Calculated properties

cubic osmium monosilicide (Pm-3m), free-standing [110] nanowire (d = 0.56 nm), Os4Si4 per period, 8 atoms in total / RPBE on rescaled r²SCAN geometries (remark: this method missed its lab check on elements' work functions) / workfunction ϕ: 4.77 eV
p(2×2) asymmetric-dimer reconstruction of clean Si(100), O atom (in O4Ru; bonded to Ru, and to Si of the surface; O-Ru 2.04 Å, O-surface Si 1.60 Å; one of 2 alike) of reacted RuO4 (inserted into a surface Si-Si bond), coverage 0.85 × 10¹⁴ cm⁻² / PBEsol ΔSCF on r²SCAN+rVV10 geometries (remark: its lab check passed, but had no case like this; other products may be lower) / BE(O 1s) relative to E_vac of the surface prior to adsorption (single-line experimental calibration): 534.77 eV
monoclinic HfO2 (-111) surface after fluorination (18.3 × 10¹⁴ F atoms/cm²), Cl atom (bonded to Ti; one of 3 alike) of intact adsorbed TiCl4, coverage 0.76 × 10¹⁴ cm⁻² / HSE06 ΔSCF on r²SCAN+rVV10 geometries (remark: its lab check passed, but had no case like this; the surface is metastable, as it has a lower form; partly dissociated, with a bond stretched by over 18%; a bond of the surface opens) / BE(Cl 2p3/2) relative to E_vac of the surface prior to adsorption (single-line experimental calibration): 205.02 eV
a 5-atom Pt cluster on θ-TaN(0001), with a full layer of NH in the places of the next N, lowest form found, unreacted with the surface / r²SCAN+rVV10 (remark: this method missed its lab check; a larger cell may hold a lower, longer shape; rests on an intact structure that is metastable against reacting with the surface; the program warned about an electronic state; the slab's magnetism may be an artefact; an idealized termination) / E_b = [n E_adatom/slab − E_cluster/slab − (n − 1) E_slab]/n: 1.80 eV / detachment energy of one atom to an isolated adatom: 2.72 eV / energy per atom relative to the bulk metal: 2.31 eV / E_b/n relative to isolated gas-phase atoms (positive = bound): 3.80 eV / energy cost of dividing into two surface-bound clusters with 3 and 2 atoms: 2.98 eV
bare (111)-oriented Rh, band of the C-O stretch of CO bonded to three Rh (one mode per cell) at the reacting site after the step Ni(CO)4 → Ni(CO)3* + CO*, supercell cross-section 1.0 nm² / r²SCAN+rVV10 (remark: such values missed their lab check in r2SCAN+rVV10; the product may have lower forms) / harmonic vibrational wavenumber ν̃: 1766 cm-1
baddeleyite (zirconium oxide), (La_Zr + N_O) complex, most stable configuration of each charge state / HSE06 (remark: the supercell may bias an open shell's anisotropy; not checked against measurements) / ε(+3/+1) − E_VBM at ΔV/V = -1.5% (hydrostatic): 1.619 eV / ε(+3/+1) − E_VBM at ΔV/V = +1.5% (hydrostatic): 1.695 eV / Fermi level above E_V at which the stable charge state changes between +3 and +1, with -2% biaxial strain in the (001) plane: 1.772 eV / Fermi level above E_V at which the stable charge state changes between +3 and +1, with +2% biaxial strain in the (001) plane: 1.615 eV / (+3/+1) charge transition level above the VBM at -1% strain under uniaxial stress along [100]: 1.655 eV / (+3/+1) charge transition level above the VBM at +1% strain under uniaxial stress along [100]: 1.651 eV
a-SiO2 with 2.1 OSiMe3/nm² and 2.1 OH/nm², etch step (*O)3Si(OH) + HF(g) + NH3(g) → (*O)2SiF(OH) + *OH + NH3(g) (HF breaking the Si-O back bond, with NH3 as the proton's relay), initial d(Si-O) = 1.60, 1.61, 1.62, 1.65 Å at the reacting Si, 1.61 Å bond broken, cell area 1.45 nm² / HSE06-D3(BJ)//r²SCAN+rVV10 with a CCSD(T) cluster correction (remark: r2SCAN+rVV10 missed its lab check on barriers; a lower path may exist; one patch of a glass that a learned potential made; one site of one small amorphous model) / E_TS (relative to separated reactants): 0.36 eV / reverse energy barrier ΔE‡ relative to an intermediate: 0.20 eV
amorphous indium gallium zinc oxide with an atomic ratio of In:Ga:Zn = 1:1:2, O atom (bonded to 3 In and 1 Zn; 3.51 Å from the defect) at interstitial H (charge +1; as a hydroxyl; nearest metals Ga at 2.5 Å, In at 2.6 Å, In at 2.7 Å, Ga at 2.9 Å and Zn at 3.0 Å) / HSE06 on r²SCAN geometries (remark: such values missed their lab check; a learned potential made the glass) / nuclear quadrupole coupling constant C_Q of ¹⁷O: -2.65 MHz
gas-phase ligand exchange TaH3Cp2 + AlCl3 → TaH3CpCl + AlCpCl2 / ωB97X-D3(BJ) / ΔS_r(T = 298 K, P = 1 bar): 47.8 J/(mol K) / ZPE correction to ΔH_rxn: -5.0 kJ mol⁻¹
amorphous indium gallium zinc oxide with an atomic ratio of In:Ga:Zn = 10:1:1, O atom (bonded to 3 In and 1 Ga; 3.86 Å from the defect) at an O vacancy (charge +2; the missing O was bonded to 2 In and 1 Zn; nearest metals Zn at 1.9 Å, In at 2.2 Å, In at 2.3 Å, In at 3.2 Å and In at 3.5 Å) / HSE06 on r²SCAN geometries (remark: such values missed their lab check; a learned potential made the glass) / nuclear quadrupole coupling constant C_Q of ¹⁷O: 3.92 MHz
rhombohedral BaTiO3 (R3m), Cd on Ba's site, with the pure elements as reservoirs / r²SCAN with HSE06 band edges (remark: not checked against measurements) / defect formation energy at mid-gap: 5.33 eV / preferred defect charge q with the electron chemical potential at mid-gap: 0.00 e
gallium(III) nitride, (Be_Ga + O_N) complex, charge 0, atom: Be with 3 N at 1.73 Å, part of the defect / r2SCAN / QTAIM atomic charge of Be in the ground state: 1.71 e